First-principles data

Calculations on the (10-10) surface of Hf2TaAlC2 (P63/mmc) with DFT-r2SCAN yield a surface energy of 2.03 J/m2.
With DFT-r2SCAN, we obtain for a (100)-oriented Rh4AuSb12 surface (Im-3) a surface energy of 0.70 J/m2.
Calculations on a (001)-oriented Zn2As2O7 surface (C2/c) with DFT-r2SCAN yield a surface energy of 0.71 J/m2.
With DFT-r2SCAN, we obtain for a (100)-oriented Ba2LuGaSnO3 surface (P4/nmm) a surface energy of 0.69 J/m2.
Calculations on the (100) surface of LiPd2Al (I4/mmm) with r²SCAN+rVV10 yield a surface energy of 1.63 J/m2.
With DFT-r2SCAN, we obtain for the (111) surface of HfMo7 (C2/m) a surface energy of 3.12 J/m2.
With DFT-r2SCAN, we obtain for a (01-1)-oriented Bi3VO7 surface (P-1) a surface energy of 0.46 J/m2.
Calculations on the (001) surface of Ru3OsGeSi3 (P21) with DFT-r2SCAN (remark: may be polar) yield a surface energy of 2.14 J/m2.
With DFT-r2SCAN, we obtain for a (201)-oriented infinite-layer CaCuO2 surface a surface energy of 1.27 J/m2.
Calculations on a (311)-oriented ordered RuGa0.5Al0.5 surface (Fm-3m) with DFT-r2SCAN yield a surface energy of 2.55 J/m2.
Calculations on a (100)-oriented NaWO3 surface (Im-3) with DFT-r2SCAN yield a surface energy of 1.21 J/m2.
With DFT-PBEsol, we obtain for a (110)-oriented YZrNi2 surface (Amm2) (without spin polarization) a surface energy of 1.48 J/m2.
With DFT-r2SCAN, we obtain for the (001) surface of CaLaLuHfO6 (Pc) (remark: may be polar) a surface energy of 1.47 J/m2.
Calculations on a (101)-oriented Ti2VN3 surface (Pnma) with DFT-r2SCAN yield a surface energy of 1.81 J/m2.
Calculations on a (11-20)-oriented Y5Ge3C surface (P6_3/mcm) with DFT-PBEsol yield a surface energy of 1.26 J/m2.
With DFT-r2SCAN, we obtain for a (10-11)-oriented Cu3Si2 surface (R-3m) a surface energy of 1.00 J/m2.
Calculations on a (001)-oriented ordered PtGe0.5Si0.5 surface (P2_1/m) with DFT-r2SCAN yield a surface energy of 0.93 J/m2.
Calculations on a (211)-oriented Al2SnO4 surface (Ama2) with DFT-r2SCAN yield a surface energy of 1.19 J/m2.
With r²SCAN+rVV10, we obtain for a (100)-oriented SrAl2Te4 surface (Fddd) (remark: may be polar) a surface energy of 0.81 J/m2.
With DFT-r2SCAN, we obtain for a (211)-oriented ThHfTa2N6 surface (Pmc2_1) a surface energy of 1.61 J/m2.
Calculations on a (211)-oriented Ag20Bi3RuF32 surface (I-4) with DFT-r2SCAN (remark: perhaps lowered by a distortion) yield a surface energy of 0.45 J/m2.
Calculations on the (21-30) surface of LiCu3AlSbO6 (P6322) with DFT-r2SCAN yield a surface energy of 1.07 J/m2.
Calculations on a (02-21)-oriented Na12Li3CuMg4Mo12O48 surface (R-3) with DFT-r2SCAN yield a surface energy of 0.47 J/m2.
Calculations on the (001) surface of ZrGeAs (P4/nmm) with DFT-r2SCAN yield a surface energy of 0.77 J/m2.
Calculations on a (211)-oriented V3Re4Al surface (I4/mmm) with DFT-r2SCAN yield a surface energy of 3.44 J/m2.
With DFT-r2SCAN, we obtain for a (12-1)-oriented Fe7Co4Ga surface (P-1) a surface energy of 2.43 J/m2.
With DFT-r2SCAN, we obtain for a (100)-oriented Tm3AlO6 surface (P2_1/c) a surface energy of 1.57 J/m2.
Calculations on a (110)-oriented Rh5Bi8 surface (C2/m) with r²SCAN+rVV10 yield a surface energy of 0.72 J/m2.
Calculations on the (111) surface of tetragonal PbTiO3 (P4mm) with DFT-r2SCAN yield a surface energy of 0.92 J/m2.
With DFT-r2SCAN, we obtain for the (001) surface of ScSiSe (P4/nmm) a surface energy of 0.19 J/m2.
With DFT-r2SCAN, we obtain for a (0001)-oriented HfSbN surface (R-3m) a surface energy of 0.04 J/m2.
With r²SCAN+rVV10, we obtain for a (021)-oriented LaI2Br surface (Cmcm) a surface energy of 0.09 J/m2.